Calculated properties

an O vacancy near the interface of amorphous HfO2 on amorphous In3GaZn2O8, 6.4 Å into the amorphous In3GaZn2O8 from interface 1, total charge +2, reaction: H in the O vacancy + H on a nearby anion → the vacancy + H2 | r2SCAN (remark: one path at one site in one model; an end point may not be fully relaxed; the reactants have a lower arrangement; only H's modes are counted; not checked against measurements) | ZPE correction to the forward barrier (H) -0.124 eV | ZPE correction to E_a,fwd with D in place of H -0.088 eV | ZPVE correction to the reverse reaction barrier with H -0.062 eV | zero-point correction to the reverse barrier with deuterium -0.044 eV | reaction ZPE change, products minus reactants, with ¹H -0.062 eV | ZPE(final state) − ZPE(initial state), D isotope -0.044 eV
monoclinic P21/c Hf₀.₅Zr₀.₅O₂ doped with 6.25% Ge on the cation sites, ε_xx = ε_yy = 0% referred to the polar phase's (111) plane, this phase's own lowest-energy orientation, one SQS realization, Hf₁₅Zr₁₅Ge₂O₆₄ | HSE06 on r2SCAN+rVV10 geometries (remark: not checked against measurements; the monoclinic phase is strongly distorted) | HOMO offset relative to the polar Pca2_1 film, with levels aligned at the anions -0.12 eV | CBM position referenced to the CBM of the polar Pca21 film, using anion alignment -0.06 eV
unsupported (001) nanosheet comprising 6 cationic layers of m-Hf₀.₅Zr₀.₅O₂ (P21/c), Hf/Zr in alternate layers, double-sided adsorption, 2 H₂O per side, cell area 27 Å² | one-shot HSE06 on r2SCAN+rVV10 orbitals and geometries (remark: not checked against measurements; sensitive to the arrangement of H; the k-mesh can miss a band edge) | IP (surface with the higher vacuum level) 7.26 eV | ionisation energy on the lower-vacuum-level side 7.01 eV | depth of the conduction band minimum below the higher of the two surface vacuum levels 1.70 eV | E_EA on the low-vacuum-level side of the slab 1.45 eV | calculated energy band gap (counting any surface states) 5.56 eV
amorphous InGaZnO₄ with a low mass density of 4.75 g cm⁻³, O atom (of those within 4 Å) whose 1s level changes most at interstitial H (charge -1) | r2SCAN ΔSCF (remark: not checked against measurements; a learned potential made the glass; without the cell's charged background, about 0.2 eV higher per unit of positive charge; some sites aren't minima in HSE06; some sites include a lasting rearrangement of the glass; most sites probably have a lower form) | O 1s XPS binding-energy shift from the element's mean in the defect-free film (32-site average) -0.44 eV | lowest O 1s core-level shift among 32 sites, relative to the mean O 1s binding energy of the defect-free film -1.26 eV | shift in O 1s core-electron binding energy (ΔCEBE) from the O average of the film without defects, maximum of 32 sites 0.70 eV | chemical shift of the O 1s binding energy with respect to its average in the defect-free film, averaged over the 3 O atoms bound to 2 Ga and 1 Zn 0.07 eV | chemical shift of the O 1s binding energy with respect to its average in the defect-free film, averaged over the 3 O atoms bound to 2 In and 1 Ga -0.53 eV | chemical shift of the O 1s binding energy with respect to its average in the defect-free film, averaged over the 3 O atoms bound to 2 In and 2 Ga 0.17 eV
Au vacancy on Au-terminated fluorite AuAl2(100), unreconstructed surface, lowest-energy termination | PBEsol (remark: the same calculation in r2SCAN missed its lab check on pure metals' adatoms; its lowest form is 2 × Au vacancy plus Au on Al's site plus Al adatom; a lower path may exist; this ideal face wouldn't be stable in equilibrium) | migration energy 1.02 eV | saddle-point energy relative to the unreconstructed defect 0.68 eV
H₂S on a single free h-BN sheet, non-dissociative adsorption, θ = 0.74 nm⁻² | RPBE-D3//r2SCAN+rVV10 (remark: not checked against measurements) | binding energy to the surface (negative if bound) -0.17 eV
bare Cu(111), reaction [C4H9S]* + Ru(dmbd)(CO)3 → [C4H9S]Ru(dmbd)(CO)2* + CO (Ru(dmbd)(CO)3 = tricarbonyl(2,3-dimethylbutadiene)ruthenium) at a full inhibitor layer of butanethiol (bound by BuSH → C4H9S* + ½ H2; 6.1 per nm²), less one molecule per cell,, 1.48 nm² cell | optB88-vdW//r2SCAN+rVV10 (remark: not checked against measurements; a spectator ligand has slipped on or left its metal) | reaction energy before product desorption, relative to the separated reactants 2.61 eV | reaction energy from the separated reactants to the separated products 2.34 eV
near-interfacial V_O defect with one N atom added, a-SiO₂ on a-InGaZnO₄, model #2, 0.5 Å deep in a-InGaZnO₄, measured from interface 2 | r2SCAN (remark: one site in one model; not checked against measurements) | binding energy E_b referenced to an isolated N atom, positive for a bound state, with the defect charge unchanged at +1 4.60 eV | binding energy E_b referenced to an isolated N atom, positive for a bound state, with the defect charge unchanged at 0 4.97 eV
a-InGaZnO (In:Ga:Zn = 1:2:1), In atom (bonded to 5 O and 1 H; to 5 O without the defect; 1.90 Å from the defect) at interstitial H (charge -1; as H on metal; nearest metals Zn at 1.8 Å, In at 1.9 Å, Zn at 2.8 Å, Ga at 3.0 Å and Zn at 3.2 Å) | r2SCAN (remark: not checked against measurements; a learned potential made the glass; usually not the lowest form at this charge; includes a lasting rearrangement of the glass; without the cell's charged background, about 0.2 eV higher per unit of positive charge; with the core hole its sign may differ) | initial-state In 1s core-level binding energy shift relative to the In average in the defect-free film -0.12 eV | initial-state chemical shift of the In 1s XPS binding energy from the same atom's defect-free value -0.41 eV
(111)-oriented SrTiO₃/BaZrO₃ perovskite superlattice, 3 and 1 cation planes in turn, stress-free, space group R3 | r2SCAN+rVV10 (remark: not checked against measurements) | O character of the VBM 0.98 | Ti character of the CBM 0.86 | Zr character of the CBM 0.07
Rh(111) (clean surface), C atom (in C6H18N3Si; bonded to 3 H and N; C-N 1.47 Å; one of 5 alike) of reacted SiH(NMe2)3 (split into C6H18N3Si (on Rh) and H (on Rh)), coverage = 1.01/nm2 | RPBE ΔSCF on r2SCAN+rVV10 geometries (remark: not checked against measurements; other products may be lower) | C 1s core-level shift relative to C bonded to 3 H and N in gas-phase SiH(NMe2)3, with the work function of the adsorbate-free surface added -0.60 eV
amorphous In-Zn-O with In:Zn = 2:1, O atom (bonded to 3 In and 1 Zn; 3.26 Å from the defect) at an O vacancy (charge +2; the missing O was bonded to 3 In; nearest metals In at 2.2 Å, In at 2.4 Å, In at 2.6 Å, In at 3.2 Å and Zn at 3.3 Å) | HSE06 on r2SCAN geometries (remark: such values missed their lab check; a learned potential made the glass; the sign means little, as η is near 1) | ¹⁷O NMR quadrupolar coupling parameter C_Q 1.86 MHz
diamond cubic Si (Fd-3m), Ni on Si's site, charge +1, spin 1/2, about C3v symmetry, nucleus: Si with 4 Si at 2.35 to 2.37 Å, 3.92 Å from the atom with the most spin, mean of 3 alike | DD-PBE0 on HSE06 geometries (remark: sensitive to the k-mesh) | Voronoi atomic spin population ρ 0.033 electrons
wurtzite-structure GaN with 12.5% of its cation sites occupied by B, stress-free, single Ga₄₂B₆N₄₈ special quasirandom structure, collective polarization reversal through the hexagonal-BN-like intermediate | LDA (remark: not checked against measurements) | activation barrier for ferroelectric switching 428.9 meV per formula unit | relative energy of the reversed state (initial state = 0, dopants not redistributed) 0.8 meV per formula unit
the gas-phase dissociative ionization e⁻ + WO2Me → WO2⁺ + CH3 + 2 e⁻ | ωB97M-V//ωB97X-D3(BJ) (remark: not checked against measurements) | thermodynamic threshold energy at 0 K 12.25 eV
rutile-structured TiO₂ with 4 lanthanum substituted for titanium and 2 missing oxygen atoms per 8 formula units, lowest arrangement found, stress-free, space group Cc, the ideal rutile cell's axes a ≤ b | r2SCAN+rVV10 (remark: this method missed its lab check; the rutile cell is probably only metastable; the rutile cell is partly reconstructed; undoped rutile TiO2 comes out much too soft) | soft-mode frequency along the a axis 123 1/cm | frequency of the soft mode polarized along b 123 1/cm | soft phonon frequency for polarization along c 142 1/cm | soft-mode share of the a-axis lattice permittivity 0.15 | ratio of the soft-mode dielectric strength to the ionic permittivity along b 0.15 | soft-mode fraction of the ionic dielectric tensor component ε_ion,cc 0.20
an isolated pair of neutral O and Te atoms, lowest electronic state found, classical scattering by the repulsive part of the potential, by centre-of-mass energy | scalar-relativistic LDA (remark: not checked against measurements) | diffusion cross section at 100 eV 3.10 Å² | diffusion cross section at 300 eV 1.85 Å² | diffusion cross section at 1000 eV 0.907 Å² | diffusion cross section at 3000 eV 0.414 Å²
NiSi2 (Fm-3m), Ni on Si's site paired with one Si vacancy | r2SCAN (remark: this method missed its lab check on diffusion in compounds; which defect holds an off-stoichiometry is unsure) | diffusion activation energy Q, E_f + E_m, stoichiometric composition at 300 °C 3.68 eV
organosilicate glass (SiCOH) with 25% of its bridges as Si-CH₂-Si (Si₃₂C₁₆O₄₈H₃₂ model), reaction Si-C + NH3 → Si-NH2 + H-C of one molecule with one Si-C bond, for one representative 1.85 Å Si–C bond, attacked Si coordinated by 2 O and 2 C, leaving C by 2 H and 2 Si, at 110°, 110° and 111° to the breaking bond | rev-vdW-DF2 on r2SCAN+rVV10 geometries (remark: not checked against measurements; the glass is a bond-switching model) | energy of the pre-reaction complex relative to the gas-phase molecule and the bare glass -0.50 eV
gas-phase DI process e⁻ + Fe(CO)₃(NH₃) → 2e⁻ + Fe(CO)₃⁺ + NH₃ | ωB97M-V//ωB97X-D3(BJ) (remark: not checked against measurements; far from the other functionals) | thermodynamic threshold energy at 0 K 7.83 eV
isolated neutral H–Cu diatomic system, lowest electronic state found, relative to the separated-atom limit | scalar-relativistic MP2 (remark: not checked against measurements) | pair interaction energy at an interatomic distance of 0.25 Å 399.0 eV | pair interaction energy at an interatomic distance of 0.3 Å 255.7 eV | pair interaction energy at an interatomic distance of 0.35 Å 169.1 eV | pair interaction energy at an interatomic distance of 0.4 Å 115.2 eV | pair interaction energy at an interatomic distance of 0.45 Å 80.48 eV | pair interaction energy at an interatomic distance of 0.5 Å 57.46 eV
amorphous Al2O3 with 7.2 OH per nm², reaction O-H* + MoO2Cl2 → O-MoO2Cl* + HCl at a full inhibitor layer of butyltrihydroxysilane (bound by Si(nBu)(OH)3 + OH* → SiC4H11O3* + H2O; 3.6 per nm²), less one molecule per cell,, 1.11 nm² cell, gas at 10 Pa | transition-state theory on optB88-vdW//r2SCAN+rVV10 (remark: not checked against measurements; an unconfirmed saddle; one patch of a glass that a learned potential made; the slab has a lower form; with estimated vibrations) | Arrhenius activation energy for reaction from the adsorbed state (400 °C) 0.27 eV | log10 of the rate constant from the adsorbed state in s⁻¹ at 400 °C 11.2 | log10(k_−1/s⁻¹) for the reverse step at 400 °C 11.6 | log10 of the reactive uptake coefficient at 400 °C -0.1
isolated neutral Ca–V diatomic system, lowest electronic state found, relative to the separated-atom limit | scalar-relativistic r2SCAN (remark: not checked against measurements; r2SCAN's free V atom has a configuration that isn't the lowest in CCSD(T)) | pair interaction energy at an interatomic distance of 2.4 Å -0.708 eV
the gas-phase dissociative ionization e⁻ + ScO(OH) → Sc(OH) + O⁺ + 2 e⁻ | B2GP-PLYP-D3(BJ)//ωB97X-D3(BJ) (remark: not checked against measurements) | thermodynamic threshold energy at 0 K 20.36 eV
Gd,F-codoped polar orthorhombic ZrO₂ (Pca2₁) with Gd on 3.12% of cation sites and F on 1.56% of anion sites, zero pressure, single Zr₃₁GdO₆₃F SQS realization, uniform (no nucleation or domain walls) switching via Pbcm with through-plane O displacement past the cations | HSE06 on r2SCAN+rVV10 geometries (remark: 4f levels left out) | calculated energy band gap (at the transition state) 5.51 eV
β-Si3N4(0001) with 6.0 NH2 and 6.0 NH per nm², band of the scissor of NH2 bonded to Si (3 modes per cell) at the reacting site before the step N-H* + HfCp(NMe2)3 → N-Hf(C5H5)(NMe2)2* + HNMe2, 1.5 nm² cell | rev-vdW-DF2 (remark: not checked against measurements) | infrared intensity per cell for polarization perpendicular to the surface 85 km/mol
gas-phase reaction Al(N(CH3)2)Br2 → Al(CH3NCH2)Br2 + H | ωB97M(2)//PBE0-D3(BJ) (remark: not checked against measurements) | Δ_rH(298 K) 387.3 kJ mol⁻¹
isolated neutral Be–Ta diatomic system, head-on approach along the lowest potential curve found, at the stated c.m. energy | scalar-relativistic Hartree-Fock (remark: not checked against measurements; lacks spin-orbit coupling, which matters here) | apsis of the collision at 1 eV 1.893 Å | apsis of the collision at 3 eV 1.695 Å | apsis of the collision at 10 eV 1.363 Å | apsis of the collision at 30 eV 1.060 Å | apsis of the collision at 100 eV 0.798 Å
BaIr₂P₂ (I4/mmm), cell and coordinates from the r²SCAN meta-GGA | r2SCAN + Boltzmann transport with a constant mean free path (remark: not checked against measurements) | three-axis average of the transverse orbital MR at a field-mean free path product of 100 T nm 0.65 % | three-axis average of the transverse orbital MR at a field-mean free path product of 1000 T nm 25 % | three-axis-averaged longitudinal orbital magnetoresistance at Bλ = 100 T·nm 0.28 % | three-axis-averaged longitudinal orbital magnetoresistance at Bλ = 1000 T·nm 11 %
amorphous In-Ga-Zn oxide (In:Ga:Zn = 4:1:1), O atom (bonded to 3 In; 3.29 Å from the defect) at interstitial H (charge -1; as a hydroxyl; nearest metals Zn at 2.3 Å, In at 2.5 Å, In at 2.6 Å, In at 2.6 Å and In at 2.8 Å) | r2SCAN (remark: such values missed their lab check; a learned potential made the glass; it may ionize in a larger cell; metals trap two of the electrons, and in HSE06 such forms are almost never as stable as charge +1) | ¹⁷O NMR quadrupolar coupling parameter C_Q 4.45 MHz | quadrupolar asymmetry 0.39
β-Ga₂O₃ (C2/m), magnesium at the gallium position, charge +1, spin 1, on the Ga site with 6 O at a mean 2.00 Å, about C1 symmetry, nucleus: O with 3 Ga at 1.90 to 2.05 Å, 4.64 Å from the atom with the most spin | PBEsol on HSE06 geometries | isotropic ¹⁷O hyperfine constant A_iso -20.1 MHz | b(¹⁷O) in A∥ = a + 2b -25.5 MHz | electric quadrupole interaction constant eQV_zz/h of O-17 -0.78 MHz | Voronoi atomic spin population ρ 0.325 electrons
tetragonal (P4mm) PbTiO₃(001) sandwiched between short-circuited Pt(001) electrodes, 25 cation planes thick, ending in PbO, fcc Pt strained to fit the film, abrupt single-domain model | TASK on r2SCAN+rVV10 geometries (remark: not checked against measurements) | E_⊥ in the film (normal to the film plane, negative if opposing P) -0.9 MV/cm